Ga2AlNAs2 [I-4m2, #119], at 2.5 GPa | WC (remark: doubtful: the gap is so narrow that the bands may be crossed or inverted) | computed bandgap energy 0.03 eV
RbAs [Cmcm] | PBEsol (remark: doubtful: the k-mesh, or the interpolation on it, may be too coarse) | mean Fermi velocity ⟨v_F⟩ 4.822 10⁵ m/s